First-principles data

* SiO2 layer on Si(110), Si dangling bond (backed by three Si, a centre of the Pb family) near the interface, 0.7 Å into the Si from interface 2, total charge 0, reaction: Si• + HF → Si-F + H: HISS + transition-state theory with a kT/h prefactor (remark: one path at one site in one model; the released atom ends up bonded, not free; an end point may not be fully relaxed; more than one step, with one saddle converged; not checked against measurements) log10 of the zero-point-corrected reverse rate per second (at 125 °C) 0.0, log10 of the zero-point-corrected reverse rate per second (at 400 °C) 5.5
* germanium dangling bond back-bonded to three germanium atoms near the interface of GeO2 with Ge(001), 0.9 Å into the Ge from interface 1, total charge 0, reaction: Ge-H + H2O → Ge-OH + H2: HSE06 + transition-state theory with a kT/h prefactor (remark: one path at one site in one model; the products have a lower arrangement; not checked against measurements) log10 of the zero-point-corrected reverse rate per second (at 125 °C) 3.9, log10 of the zero-point-corrected reverse rate per second (at 400 °C) 7.8
* a regular O atom near the interface of amorphous HfO2 on amorphous InGa3Zn2O8, 0.7 Å into the amorphous InGa3Zn2O8 from interface 2, total charge +1, reaction: O-H → H on another O, sought towards the channel's middle: HISS + transition-state theory with a kT/h prefactor (remark: one path at one site in one model; an end point may not be fully relaxed; may include a change elsewhere in the stack; the products have a lower arrangement; not checked against measurements) log10 of the zero-point-corrected reverse rate per second (at 125 °C) 9.4, log10 of the zero-point-corrected reverse rate per second (at 400 °C) 11.1
* Si dangling-bond defect of the Si_2O≡Si type near the interface of HfO2 on Si(001), 0.6 Å into the Si from interface 2, the lower (001) face of Si against HfO2, total charge 0, reaction: Si• + NH3 → Si-NH2 + H: r²SCAN + transition-state theory with a kT/h prefactor (remark: one path at one site in one model; the bonds that change differ from those named; the released atom ends up bonded, not free; not checked against measurements) log10 of the zero-point-corrected reverse rate per second (at 125 °C) 6.9, log10 of the zero-point-corrected reverse rate per second (at 400 °C) 9.6
* Ga dangling bond (two As and one O neighbours) near the interface of Al2O3 on Ga-terminated GaAs(001), 0.8 Å into the GaAs from interface 1, the upper cation-terminated (001) face of GaAs against Al2O3, total charge 0, reaction: Ga• + HF → Ga-F + H: LC-ωPBE + transition-state theory with a kT/h prefactor (remark: one path at one site in one model; the released atom ends up bonded, not free; an end point may not be fully relaxed; not checked against measurements) log10 of the zero-point-corrected reverse rate per second (at 125 °C) -2.7, log10 of the zero-point-corrected reverse rate per second (at 400 °C) 3.9
* N dangling bond bonded to two Si, close to the interface of Si3N4 on (001) Si, 0.0 Å into the Si from interface 2, total charge +1, reaction: among the atoms of N-H + H in a bond of the channel, a step that breaks Si-H and Si-H and forms Si-Si and N-H: HISS + transition-state theory with a kT/h prefactor (remark: one path at one site in one model; a more direct path may be much lower; the same calculation in HSE06 missed its lab check) log10 of the zero-point-corrected reverse rate per second (at 125 °C) -16.8, log10 of the zero-point-corrected reverse rate per second (at 400 °C) -4.4
* In dangling bond with two P and one O back bonds near the interface between Al2O3 and In-terminated InP(001), 0.4 Å into the InP from interface 2, the lower cation-terminated (001) face of InP against Al2O3, total charge 0, reaction: In• + H2O → In-OH + H: RPBE + transition-state theory with a kT/h prefactor (remark: one path at one site in one model; the released atom ends up bonded, not free; the products have a lower arrangement; not checked against measurements) log10 of the zero-point-corrected reverse rate per second (at 125 °C) 9.2, log10 of the zero-point-corrected reverse rate per second (at 400 °C) 10.9
* near-interfacial V_O in an amorphous HfO2/In3GaZn2O8 bilayer, both layers amorphous, 0.1 Å into the amorphous HfO2 from interface 1, total charge +2, reaction: H in the O vacancy + H on a nearby anion → the vacancy + H2: r²SCAN + transition-state theory with a kT/h prefactor (remark: one path at one site in one model; the products have a lower arrangement; not checked against measurements) log10 of the zero-point-corrected reverse rate per second (at 125 °C) 10.1, log10 of the zero-point-corrected reverse rate per second (at 400 °C) 11.5
* As dangling bond with mixed Al/Ga/In back bonds (one of each) near the As-terminated In0.5Ga0.5As(001)/Al2O3 interface, 1.0 Å into the In0.5Ga0.5As from interface 2, the lower As-terminated (001) face of In0.5Ga0.5As against Al2O3, total charge +1, reaction: As-H → bare As + H in a nearby bond: HSE06 + transition-state theory with a kT/h prefactor (remark: one path at one site in one model; the bonds that change differ from those named; an end point may not be fully relaxed; more than one step, with one saddle converged; the products have a lower arrangement; not checked against measurements) log10 of the zero-point-corrected reverse rate per second (at 125 °C) 5.4, log10 of the zero-point-corrected reverse rate per second (at 400 °C) 8.7
* Ge dangling bond with two Ge and one Si back-bond near the SiO2/Si0.25Ge0.75(001) interface, the Si0.25Ge0.75 relaxed, 0.5 Å into the Si0.25Ge0.75 from interface 2, total charge 0, reaction: Ge• + H2 → Ge-H + H: RPBE + transition-state theory with a kT/h prefactor (remark: one path at one site in one model; the released atom ends up bonded, not free; the same calculation in HSE06 missed its lab check) log10 of the zero-point-corrected reverse rate per second (at 125 °C) 4.4, log10 of the zero-point-corrected reverse rate per second (at 400 °C) 8.1
* Si dangling bond with two N and one O back bonds near the Si(001)/Si2N2O interface, 3.4 Å into the amorphous Si2N2O from interface 2, total charge 0, reaction: Si-H + HF → Si-F + H2: r²SCAN+rVV10 + transition-state theory with a kT/h prefactor (remark: one path at one site in one model; not checked against measurements) log10 of the zero-point-corrected reverse rate per second (at 125 °C) -15.4, log10 of the zero-point-corrected reverse rate per second (at 400 °C) -3.6
* normal Si–Si bond in the vicinity of the Si0.75Ge0.25(001)/SiO2 interface (Si0.75Ge0.25 at the in-plane lattice constant of Si), 1.6 Å into the Si0.75Ge0.25 from interface 1, total charge 0, reaction: Si-Si + HF → Si-F + H-Si: HISS + transition-state theory with a kT/h prefactor (remark: one path at one site in one model; the products have a lower arrangement; not checked against measurements) log10 of the zero-point-corrected reverse rate per second (at 125 °C) -9.0, log10 of the zero-point-corrected reverse rate per second (at 400 °C) 0.2
* O vacancy near the SiO2/4H-SiC(11-20) interface, 0.0 Å into the amorphous SiO2 from interface 1, total charge 0, reaction: Si-Si + H2 → Si-H + H-Si: r²SCAN + transition-state theory with a kT/h prefactor (remark: one path at one site in one model; may include a change elsewhere in the stack; not checked against measurements) log10 of the zero-point-corrected reverse rate per second (at 125 °C) -8.4, log10 of the zero-point-corrected reverse rate per second (at 400 °C) 0.5
* near-interfacial V_O in an amorphous HfO2/In2O3 bilayer, both layers amorphous, 0.7 Å into the amorphous HfO2 from interface 2, total charge 0, reaction: the O vacancy + H2 → 2 H on its cations: HISS + transition-state theory with a kT/h prefactor (remark: one path at one site in one model; the H2 is bound to the site; may include a change elsewhere in the stack; not checked against measurements) log10 of the zero-point-corrected reverse rate per second (at 125 °C) -2.8, log10 of the zero-point-corrected reverse rate per second (at 400 °C) 3.9
* Si dangling-bond defect backed by Ge, O and Si, one each, near the interface of HfO2/SiO2 on Si0.5Ge0.5(001) strained to Si, 0.4 Å into the Si0.5Ge0.5 from interface 4, the lower (001) face of Si0.5Ge0.5 against SiO2, total charge +1, reaction: Si-H + H on an anion → bare Si + H2: HSE06 + transition-state theory with a kT/h prefactor (remark: one path at one site in one model; this method missed its lab check) log10 of the zero-point-corrected reverse rate per second (at 125 °C) 5.0, log10 of the zero-point-corrected reverse rate per second (at 400 °C) 8.5
* gallium dangling bond back-bonded to three nitrogen atoms near the interface of Al2O3 with the (0001) surface of Al0.25Ga0.75N, 0.9 Å into the Al0.25Ga0.75N from interface 1, the Ga face, (0001), of Al0.25Ga0.75N against Al2O3, total charge 0, reaction: Ga-H + H2O → Ga-OH + H2: HISS + transition-state theory with a kT/h prefactor (remark: one path at one site in one model; the products have a lower arrangement; not checked against measurements) log10 of the zero-point-corrected reverse rate per second (at 125 °C) 2.0, log10 of the zero-point-corrected reverse rate per second (at 400 °C) 6.7
* N vacancy near the interface of Si3N4 on the polar faces of GaN, 3.9 Å into the GaN from interface 1, the Ga face, (0001), of GaN against Si3N4, total charge +2, reaction: H in the N vacancy → the vacancy + H on a nearby anion: r²SCAN + transition-state theory with a kT/h prefactor (remark: one path at one site in one model; a higher saddle may be missing; the products have a lower arrangement; not checked against measurements) log10 of the zero-point-corrected reverse rate per second (at 125 °C) 2.5, log10 of the zero-point-corrected reverse rate per second (at 400 °C) 7.0
* interface-adjacent O vacancy for o-Hf0.5Zr0.5O2(100) on a-SiO2, 1.8 Å into the amorphous SiO2 from interface 1, total charge 0, reaction: Si-Si + H2 → Si-H + H-Si: RPBE + transition-state theory with a kT/h prefactor (remark: one path at one site in one model; the products have a lower arrangement; not checked against measurements) log10 of the zero-point-corrected reverse rate per second (at 125 °C) -8.7, log10 of the zero-point-corrected reverse rate per second (at 400 °C) 0.4
* O vacancy near the interface of HfO2/SiO2 on Si(001), 0.8 Å into the amorphous SiO2 from interface 3, the second interface of SiO2 with HfO2, total charge +1, reaction: H in the O vacancy → the vacancy + H on a nearby anion: HSE06 + transition-state theory with a kT/h prefactor (remark: one path at one site in one model; the products have a lower arrangement; not checked against measurements) log10 of the zero-point-corrected reverse rate per second (at 125 °C) 10.4, log10 of the zero-point-corrected reverse rate per second (at 400 °C) 11.7
* an O vacancy near the interface of amorphous Al2O3 on β-Ga2O3(-201), 5.0 Å into the amorphous Al2O3 from interface 1, total charge +1, reaction: H in the O vacancy → the vacancy + H on a nearby anion: HISS + transition-state theory with a kT/h prefactor (remark: one path at one site in one model; not checked against measurements) log10 of the zero-point-corrected reverse rate per second (at 125 °C) 5.6, log10 of the zero-point-corrected reverse rate per second (at 400 °C) 8.8
* non-defect O atom near the interface of a-InGaZnO4 with an a-SiO2 overlayer, 1.6 Å into the amorphous SiO2 from interface 1, total charge +1, reaction: O-H → H on another O, sought towards the channel's middle: HISS + transition-state theory with a kT/h prefactor (remark: one path at one site in one model; not checked against measurements) log10 of the zero-point-corrected reverse rate per second (at 125 °C) 7.8, log10 of the zero-point-corrected reverse rate per second (at 400 °C) 10.1
* near-interfacial V_O in an amorphous HfO2/InGaZn4O7 bilayer, both layers amorphous, 2.9 Å into the amorphous InGaZn4O7 from interface 2, total charge 0, reaction: the O vacancy + H2 → 2 H on its cations: RPBE + transition-state theory with a kT/h prefactor (remark: one path at one site in one model; not checked against measurements) log10 of the zero-point-corrected reverse rate per second (at 125 °C) -1.2, log10 of the zero-point-corrected reverse rate per second (at 400 °C) 4.8
* SiO2/Si0.5Ge0.5(001) interface with the Si0.5Ge0.5 strained to Si, Si dangling bond (backed by two Si and one Ge, a model of the Pb1 centre) near the interface, 1.0 Å into the Si0.5Ge0.5 from interface 1, total charge +1, reaction: Si-H + H on an anion → bare Si + H2: HISS + transition-state theory with a kT/h prefactor (remark: one path at one site in one model; the products have a lower arrangement; the same calculation in HSE06 missed its lab check) log10 of the zero-point-corrected reverse rate per second (at 125 °C) 10.1, log10 of the zero-point-corrected reverse rate per second (at 400 °C) 11.5
* Ga3≡N• dangling bond near the Al2O3/GaN(0001) interface, 1.0 Å into the GaN from interface 2, the N face, (000-1), of GaN against Al2O3, total charge +1, reaction: among the atoms of N-H + H on an anion, a step that breaks N-H, O-H, Al-O, Al-O and Al-O and forms N-H, O-Al and O-H: HSE06 + transition-state theory with a kT/h prefactor (remark: one path at one site in one model; a more direct path may be much lower; more than one step, with one saddle converged; not checked against measurements) log10 of the zero-point-corrected reverse rate per second (at 125 °C) -4.2, log10 of the zero-point-corrected reverse rate per second (at 400 °C) 3.0